Computed values

With DFT-r2SCAN, we obtain for Zr$_5$ZnBi$_3$ intermetallic (No. 193) a Fermi-level DOS including spin-orbit effects of 0.46 per eV per atom.
Calculations on ScAgAu$_2$Al$_2$ intermetallic (No. 164) with DFT-r2SCAN yield a Fermi-level DOS including spin-orbit effects of 0.41 per eV per atom.
Calculations on BaBi2CuS4 (Cmcm) with r2SCAN+rVV10 yield a Fermi-level DOS including spin-orbit effects of 0.19 per eV per atom.
With DFT-r2SCAN, we obtain for HfPd$_6$Ga intermetallic (No. 123) a Fermi-level DOS including spin-orbit effects of 0.30 per eV per atom.
Calculations on SrNiPtGe2 (I-4m2) with DFT-r2SCAN yield a Fermi-level DOS including spin-orbit effects of 0.59 per eV per atom.
Calculations on KPdSn intermetallic (No. 12) with DFT-r2SCAN yield a Fermi-level DOS including spin-orbit effects of 0.23 per eV per atom.
With DFT-r2SCAN, we obtain for Fe$_3$RhPt$_4$ intermetallic (No. 51) a Fermi-level DOS including spin-orbit effects of 0.62 per eV per atom and an E$_{coh}$ with spin-orbit coupling of 5.22 eV/atom.
Calculations on the sodium protactinium zirconium selenide Na$_2$Pa$_2$ZrSe$_6$ (No. 12) with r2SCAN+rVV10 yield a Fermi-level DOS including spin-orbit effects of 0.57 per eV per atom.
With DFT-r2SCAN, we obtain for La$_2$Au$_6$Sn intermetallic (No. 164) a Fermi-level DOS including spin-orbit effects of 0.43 per eV per atom.
Calculations on the palladium gold germanide PdAu$_2$Ge$_4$ (No. 10) with DFT-r2SCAN yield a Fermi-level DOS including spin-orbit effects of 0.35 per eV per atom.
With DFT-r2SCAN, we obtain for CaPtSn2 (P21/m) a Fermi-level DOS including spin-orbit effects of 0.38 per eV per atom.
Calculations on HfNiRhAu intermetallic (No. 47) with DFT-r2SCAN yield a Fermi-level DOS including spin-orbit effects of 0.12 per eV per atom.
Calculations on TlPbGeTe$_3$ (No. 11) with r2SCAN+rVV10 yield a Fermi-level DOS including spin-orbit effects of 0.16 per eV per atom.
Calculations on Ac4IrBr5 (Immm) with r2SCAN+rVV10 yield a Fermi-level DOS including spin-orbit effects of 0.39 per eV per atom.
With DFT-r2SCAN, we obtain for the barium tantalum oxide Ba$_2$Ta$_5$O$_9$ (No. 123) a Fermi-level DOS including spin-orbit effects of 0.13 per eV per atom.
Calculations on the titanium vanadium antimonide TiVSb (No. 59) with DFT-r2SCAN yield a Fermi-level DOS including spin-orbit effects of 0.41 per eV per atom.
With r2SCAN+rVV10, we obtain for Bi$_2$SbAs (No. 160) a Fermi-level DOS including spin-orbit effects of 0.17 per eV per atom.
Calculations on HfCoRhAl intermetallic (No. 216) with DFT-r2SCAN yield a Fermi-level DOS including spin-orbit effects of 0.28 per eV per atom and an E$_{coh}$ with spin-orbit coupling of 5.70 eV/atom.
With DFT-r2SCAN, we obtain for HfSn$_2$ intermetallic (No. 63) a Fermi-level DOS including spin-orbit effects of 0.31 per eV per atom.
Calculations on Hf$_3$AuGa$_3$ intermetallic (No. 12) with DFT-r2SCAN yield a Fermi-level DOS including spin-orbit effects of 0.61 per eV per atom.
Calculations on Pd8Pt2In (C2/m) with DFT-r2SCAN yield a Fermi-level DOS including spin-orbit effects of 1.20 per eV per atom.
With DFT-r2SCAN, we obtain for La3Ir2Sn4 (C2/m) a Fermi-level DOS including spin-orbit effects of 0.52 per eV per atom.
With DFT-r2SCAN, we obtain for V$_5$W$_4$Fe intermetallic (No. 123) a Fermi-level DOS including spin-orbit effects of 0.56 per eV per atom and an E$_{coh}$ with spin-orbit coupling of 5.88 eV/atom.
Calculations on Ba2Pt4Ga3Sn (P-4m2) with DFT-r2SCAN yield a Fermi-level DOS including spin-orbit effects of 0.53 per eV per atom.
Calculations on MgTi$_2$FeIr$_2$Al$_2$ (No. 115) with DFT-r2SCAN yield a Fermi-level DOS including spin-orbit effects of 0.49 per eV per atom and an E$_{coh}$ with spin-orbit coupling of 5.15 eV/atom.
With r2SCAN+rVV10, we obtain for the lithium chromium telluride LiCr$_5$Te$_8$ (No. 216) a Fermi-level DOS including spin-orbit effects of 0.21 per eV per atom.
Calculations on the lanthanum gold selenide La$_6$AuSe$_5$ (No. 12) with r2SCAN+rVV10 yield a Fermi-level DOS including spin-orbit effects of 0.50 per eV per atom.
With DFT-r2SCAN, we obtain for the barium iridium germanide BaIr$_3$Ge$_2$ (No. 191) a Fermi-level DOS including spin-orbit effects of 0.30 per eV per atom.
Calculations on Hf$_9$In$_2$Ga intermetallic (No. 123) with DFT-r2SCAN yield a Fermi-level DOS including spin-orbit effects of 0.73 per eV per atom.
With DFT-r2SCAN, we obtain for TiTaFeRu intermetallic (No. 216) a Fermi-level DOS including spin-orbit effects of 0.44 per eV per atom and an E$_{coh}$ with spin-orbit coupling of 6.11 eV/atom.
With r2SCAN+rVV10, we obtain for Rb3U2HfTe6 (C2/m) a Fermi-level DOS including spin-orbit effects of 0.30 per eV per atom.
With DFT-r2SCAN, we obtain for the calcium iridium silicide Ca$_2$IrSi$_3$ (No. 69) a Fermi-level DOS including spin-orbit effects of 0.46 per eV per atom and an E$_{coh}$ with spin-orbit coupling of 4.75 eV/atom.